Simulation summary

When a slab model of the orthorhombic Pca21 Hf₀.₅Zr₀.₅O₂ (101) surface (free-standing, 8 cation layers) (polar axis c, Hf and Zr in alternate planes, with 2 H2O taken up on each face and 1 × (H⁺ taken off on the positive face and H⁺ added on the negative face) per 37 Å² cell) is calculated with PBEsol on r2SCAN+rVV10 geometries (remark: not checked against measurements; the bare film is only metastable), the energy change from the bare film (per cell, taking up H2O, negative if favorable) is -7.523 eV.
When an ordered monolayer of the amine C6H7N (R-NH2 → RNH2*, R = phenyl) on pristine (001) surface of β-Mo₂N (3.69 molecules per nm², 2 per cell) is calculated with rev-vdW-DF2 (remark: this kind of calculation missed its lab check; r2SCAN+rVV10's magnetism here may be an artefact; such changes were mostly too negative; a ring has leant over, and binds through its carbons), the change in work function on coating is -1.36 eV.
When P at the Σ17 (410) symmetric tilt grain boundary about [001] in fcc Cu (substituting for Cu, 1.26 solute atoms per nm²) is calculated with PBEsol + Landauer transport (remark: the same calculation in r2SCAN missed its lab check on pure metals' clean boundaries; may not be converged), the specific resistance added to the clean boundary's is 0.098 fΩ m², the specific resistance is 0.226 fΩ m², the mean electron reflection probability is 20.5 % and the Landauer conductance per area is 0.9056 ×10¹⁵ S/m².
When an O atom (bonded to 3 In and 1 Zn at 2.10 to 2.24 Å) in amorphous In-Zn oxide (In:Zn = 1:1) (defect-free, quenched sample 6) is calculated with HSE06 on r2SCAN geometries (remark: such values missed their lab check; a learned potential made the glass), the quadrupole coupling C_Q of ¹⁷O is 2.81 MHz.
We ran HISS on Ag_{Al} in α-Al₂O₃ (R-3c) (net spin 1 μB at charge +1 and 2 μB at charge 0) and found that its mass-weighted displacement ΔQ between the charge states (+1/0) is 1.37 amu^½ Å and its largest displacement of an atom between the charge states (+1/0) is 0.11 Å.
We ran DFT-r2SCAN on La-doped InGaZnO₄ (R3m, 6.25% of Ga sites, 7.7×10²⁰ cm⁻³) (crystal with Ga and Zn in separate layers, periodic array of neutral dopants, at the undoped r2SCAN lattice, no spin-orbit coupling) (remark: not checked against measurements) and found that its shift of the valence band edge on doping (aligned at the host's cores) is 0.018 eV, its spectral weight kept by the valence band edge is 96 %, its share of the valence band edge on La is 0.1 %, its shift of the conduction band edge on doping (aligned at the host's cores) is 0.098 eV, its spectral weight kept by the conduction band edge is 93 % and its share of the conduction band edge on La is 0.5 %.
When V_Ga near the Al₂SiO₅/GaN(0001) interface (0.8 Å into the GaN from interface 1, the Ga face, (0001), of GaN against Al2SiO5, at a site bonded to 3 N + 1 O) is calculated with HISS (remark: one site in one model; shallow levels aren't counted; the defect moves or rebonds away from this site; includes a wider rearrangement of the stack; a broken-symmetry spin state), the stable charge with the Fermi level at the VBM of GaN is 4 e and the stable charge with the Fermi level at the CBM of GaN is -3 e.
We ran r2SCAN-D4/SMD//B3LYP-D4 on water-driven Si-N bond cleavage of SiF₂-NH in cyclic SiF₂NH(SiH₂NH) (SiNx cluster) in aqueous solution (3 further explicit waters, in pure water, associative path) (remark: this method missed its lab check; the change with temperature is unreliable; ωB97M-V's Si-N barriers are far below those from measured etch rates) and found that its log10 of the Eyring rate per bond in s⁻¹ (80 °C, in pure water) is 8.2 and its log10 of the Eyring rate per bond in s⁻¹ (160 °C, in pure water) is 7.7.
When initially bare GaN(10-10), after replacing 1.0 N per nm² by 3 Br each (0.99 nm² cell) is calculated with RPBE//r2SCAN+rVV10, the shift of the vacuum level from the unmodified surface (against the potential deep in the slab) is 1.08 eV.
When Ga_Al defect near the interface between amorphous Al₂O₃ and the amorphous In₃GaZn₂O₈ beneath it (0.6 Å into the amorphous Al2O3 from interface 2, at a site bonded to 5 O) is calculated with TASK (remark: one site in one model; shallow levels aren't counted), the stable charge across the gap of amorphous In3GaZn2O8 is 0.00 e.
We ran rev-vdW-DF2 on Hf in place of one Co atom in the top plane of the Co/Si-terminated CoSi2(110) surface (Hf relaxes off the site) and found that its height of Hf above the clean surface's top atoms is 0.81 Å, its displacement of Hf from the lattice site is 0.81 Å, its distance from Hf to the nearest Si is 2.66 Å, its Bader charge of Hf is 1.16 e and its largest displacement of a host atom is 0.30 Å.
We ran one-shot HSE06 on r2SCAN+rVV10 orbitals and geometries on an unsupported orthorhombic TiO₂(001) film (α-PbO₂ type, Pbcn, 6 cation layers) (indexed on a 4.5 × 5.5 × 4.9 Å cell, 2×1 cell, with 3 H2O taken up on each face per 50 Å² cell) (remark: the same calculation in r2SCAN+rVV10 missed its lab check) and found that its surface energy (mean of both faces, relative to the crystal and free H2O at 0 K) is 0.09 J/m² and its energy change from the bare film (per H2O taken up, negative if favorable) is -1.106 eV.
We ran optB88-vdW//rev-vdW-DF2 on Ru(Me-amd)2(CO)2 adsorbed on Ru(0001) precovered with 3.8 NH per nm² (1.59 nm² cell, Me-amd: N,N'-dimethylacetamidinate) (remark: the same calculation in rev-vdW-DF2 missed its lab check on clean surfaces) and found that its adsorption energy (negative if bound) is -3.62 eV and its change in adsorption energy from the clean surface (positive if weaker) is 0.99 eV.
We ran HSE06-D3(BJ)//r2SCAN+rVV10 on the etch step (*O)2SiF2 + HF(g) + H2O(g) → (*O)SiF3 + *OH + H2O(g) (HF breaking the Si-O back bond, with H2O as the proton's relay) on α-quartz SiO2(0001) with 9.7 F per nm² (1.44 nm² cell) (remark: not checked against measurements; a state may be no true minimum) and found that its reaction energy (from the separated reactants to the separated products) is 0.10 eV.
When atomic I adsorbed on Si-terminated MnP-type RhSi(011) (axes b < a < c) precovered with 12.6 Si per nm² (1.58 nm² cell) is calculated with r2SCAN+rVV10//rev-vdW-DF2 (remark: the same calculation in rev-vdW-DF2 missed its lab check on clean surfaces; the search may have missed a lower arrangement of the layer), the adsorption energy (negative if bound) is -2.66 eV and the change in adsorption energy from the clean surface (positive if weaker) is -0.06 eV.
When an O atom (bonded to 2 In and 2 Ga at 2.00 to 2.36 Å) in amorphous indium-gallium oxide (1:2 In:Ga) (defect-free, quenched sample 8) is calculated with HSE06 on r2SCAN geometries (remark: such values missed their lab check; a learned potential made the glass), the quadrupole coupling C_Q of ¹⁷O is -2.91 MHz.
When an ordered monolayer of the phosphonic acid C7H9O3P (R-PO(OH)2 → RPO3H* + ½ H2, R = benzyl) on bare Ni(111) substrate (4.81 molecules per nm², 2 per cell) is calculated with r2SCAN+rVV10 on rev-vdW-DF2 geometries (remark: not checked against measurements), the reaction energy per molecule (from the uncoated surface and the gas, negative if favourable) is -2.17 eV and the work function of the uncoated surface is 5.02 eV.
We ran DFT-r2SCAN on Ir (fcc) sigma-9 (221)[1-10] symmetric tilt boundary containing Ta (one solute atom per 0.89 nm²) (remark: this method missed its lab check) and found that its segregation energy from a substitutional site in bulk Ir (negative if bound) (most stable site) is -0.27 eV.
We ran DD-r2SCAN on the (Be_{C}–B_{C}) defect complex in diamond (C) (in its lowest form at each charge) and found that its relaxation volume (charge -1, Fermi level at the valence band top) is 5.9 Å³, its relaxation volume (charge -1, Fermi level at the conduction band bottom) is 5.0 Å³, its slope of the formation energy with tensile biaxial strain in the (001) plane (charge -1, Fermi level at the valence band top) is -306 meV/%, its slope of the formation energy with tensile strain under uniaxial stress along [110] (charge -1, Fermi level at the valence band top, minimum over orientations) is -211 meV/% and its slope of the formation energy with tensile strain under uniaxial stress along [110] (charge -1, Fermi level at the valence band top, maximum over orientations) is -92 meV/%.
We ran transition-state theory on r2SCAN+rVV10 on the reaction OH* + H2O2 → OOH* + H2O (surface group's replacement) on hydroxylated (110) face of rutile SnO₂ with 4.7 terminal OH and 4.7 bridging OH per nm² (1.29 nm² cell) (remark: not checked against measurements; a lower path may exist; sensitive to the slab's thickness) and found that its log10 of the rate constant of crossing the barrier in s⁻¹ (from the adsorbed state, 300 °C) is 3.4 and its log10 of the rate constant of crossing the barrier in s⁻¹ (from the adsorbed state, 400 °C) is 4.7.
We ran DFT-HSE06 on a C vacancy with added 4 H near the interface of nitrided SiO2 on the polar faces of 4H-SiC (3.8 Å into the 4H-SiC from interface 1, the Si face, (0001), of 4H-SiC against nitrided SiO2) (remark: one site in one model; this method missed its lab check) and found that its transition level above valence band of 4H-SiC (+2/0) is 0.67 eV.
We ran DFT-HSE06 on Os_{In} in bixbyite In₂O₃ (charge +1, spin 1, on the In site with 6 O at a mean 2.18 Å, about Ci symmetry, nucleus: In with 6 O at 2.11 to 2.22 Å, 3.83 Å from the atom with the most spin, mean of 2 alike) (remark: rough, as it's sensitive to the k-mesh; the isotropic part lacks core polarization) and found that its principal ¹¹⁵In hyperfine value (smallest in size) is 24.4 MHz, its principal ¹¹⁵In hyperfine value (middle in size) is 24.7 MHz and its principal ¹¹⁵In hyperfine value (largest in size) is 28.5 MHz.
We ran DD-r2SCAN on Al on Zn's site next to a vacancy of Ga in InGaZnO4 (P2/m) (with its cations ordered, net spin 1 μB at charge -1 and 0 μB at charge -2) (remark: one charge is never the lowest (negative U); the same atoms are lower as another defect; such values missed their lab check) and found that its vertical emission energy if radiative (electron capture at charge -1) is 0.61 eV, its vertical photoionization energy (electron release from charge -2) is 3.16 eV, its vertical emission energy if radiative (hole capture at charge -2) is 0.92 eV and its vertical photoionization energy (hole release from charge -1) is 3.47 eV.
We ran harmonic transition-state theory on rev-vdW-DF2 on MoOI₂(ads) → MoOI(ads) + I(ads) on Si-terminated Mo₅Si₃(110) (remark: this method missed its lab check on barriers; the barrier may be too low, as DFT didn't follow the whole path) and found that its log10 of the forward rate constant in s⁻¹ (200 °C) is 2.5, its log10 of the forward rate constant in s⁻¹ (300 °C) is 4.4, its log10 of the forward rate constant in s⁻¹ (400 °C) is 5.7 and its log10 of the backward rate constant in s⁻¹ (300 °C, per site at unit coverages) is 2.9.
We ran DD-PBE0 on fluorine incorporated in place of oxygen in an amorphous oxide of In, Ga and Zn in the atomic ratio 1:2:1 (mean over sites) (remark: a learned potential made the glass; not checked against measurements; a lower hop is often missed; one hop doesn't show how mobile it is) and found that its lowest single-hop barrier (charge +1, F moves to another place) is 1.83 eV.
When an O atom (bonded to 1 In and 2 Ga; 3.90 Å from the defect) at an O vacancy (charge 0; the missing O was bonded to 3 In; nearest metals In at 1.8 Å, In at 2.0 Å, In at 2.5 Å, Zn at 3.4 Å and Ga at 3.5 Å) in amorphous oxide with a metal composition of In:Ga:Zn = 2:3:1 is calculated with HSE06 on r2SCAN geometries (remark: such values missed their lab check; a learned potential made the glass), the quadrupole coupling C_Q of ¹⁷O is 4.39 MHz.
We ran r2SCAN+rVV10 on a surface O atom (bonded to Si, and to Zr of the adsorbate; accepting an H bond from N; 0.1 Å above the adsorbate-free surface's top heavy atom) beside reacted Zr(NEtMe)4 (turned into C12H33N4Zr (with H from the slab, on O)) on Si₃N₄(0001) (β phase, OH: 6.0 nm⁻², NH: 6.0 nm⁻²) (coverage 0.67 per nm²) (remark: the surface is metastable, as it has a lower form; other products may be lower) and found that its bond length O-Si is 1.60 Å, its bond length O-Zr (to the adsorbate) is 2.23 Å and its hydrogen-bond length from H to its acceptor (accepted from N) is 1.88 Å.
We ran HSE06 ΔSCF on r2SCAN+rVV10 geometries on a surface Hf atom (bonded to 6 O; 0.9 Å below the adsorbate-free surface's top heavy atom) beside reacted SiHMe3 (split into C3H9Si (on Hf and O) and H (on Hf)) on clean m-HfO₂(001) (coverage 0.95 per nm²) (remark: its lab check passed, but had no case like this; the surface is metastable, as it has a lower form; other products may be lower; less sure for a transition metal in a compound) and found that its core-level Hf 4f7/2 binding-energy shift (relative to the substrate's own line) is -0.04 eV.
When the aqueous cleavage of the Y-O bond of Y(OH)2(H2O)-OY(OH)2(H2O) (a cluster model of Y2O3) by F⁻ (3 further explicit waters, etchant at 1 mol/L, a path on which the metal first binds the new group) is calculated with LC-ωPBE-D3(BJ)/SMD//B3LYP-D4 (remark: this method missed its lab check; rough, as its top isn't a saddle; the metal has fewer neighbors than in many solids, so may react far more easily than its film; the metal may hold too few waters; ωB97M-V's barriers on metals are below measured ones; forms with a further bridge, which can be much lower, were left out), the Gibbs energy barrier at 25 °C (largest rise from the reactants or any minimum reached first) is 27.9 kJ/mol and the log10 of the Eyring rate per bond in s⁻¹ (25 °C, 1 mol/L of etchant) is 7.9.
We ran DFT-HSE06 on a Ga vacancy with added 2 H near the interface of amorphous Al₂O₃ on amorphous InGaZnO₄ (2.2 Å into the amorphous InGaZnO4 from interface 1) (remark: one site in one model; a broken-symmetry spin state; this method missed its lab check) and found that its isotropic O-17 hyperfine coupling of the atom with the most spin (charge state +4) is -79.5 MHz.
When vacancy-mediated Cd diffusion in HfN (hafnium nitride) (Fm-3m) (on Hf's site, paired with a vacancy of Hf) is calculated with DFT-r2SCAN (remark: not checked against measurements; activation energies built on it missed their lab check), the migration barrier (in all three dimensions) is 4.34 eV and the top of the highest hop in which the guest moves (above the lowest guest-vacancy pair) is 1.27 eV.
When an O atom (bonded to 2 In and 1 Ga; 3.62 Å from the defect) at interstitial H (charge +1; as a hydroxyl; nearest metals Ga at 2.5 Å, In at 2.5 Å, Ga at 2.8 Å, Zn at 2.9 Å and In at 2.9 Å) in amorphous oxide with a metal composition of In:Ga:Zn = 2:1:3 is calculated with DFT-r2SCAN (remark: such values missed their lab check; a learned potential made the glass), the quadrupole coupling C_Q of ¹⁷O is 5.54 MHz and the field-gradient asymmetry η is 0.38.